Calculations on a Te atom occupying a S lattice site (Te_S) in epsilon-diindium trisulfide (1 in every 24 substituted) with MS0 (remark: doubtful: it includes the strain energy of another functional's geometry) yield a ΔE_sub of 1.10 eV.

With PBEsol, we obtain for SrCu3Ge2 (C2/m) a mean atomic volume of 17.2 Å³ per atom.

With PBEsol, we obtain for an As atom occupying a Si lattice site (As_Si) (4-fold site) in CoNi₂Si₆ (C2/m, no. 12) (1 in every 24 substituted) (remark: doubtful: the k-mesh, or the interpolation on it, may be too coarse) a DOS near EF (about ±0.4 eV) of 0.219 states/eV per atom.

With SevenNet-l3i5 (machine-learned potential), we obtain for Co₅Se₈ (F4̄3m, no. 216) a lowest zone-center optical phonon frequency (negative if imaginary) of 55.44 cm-1.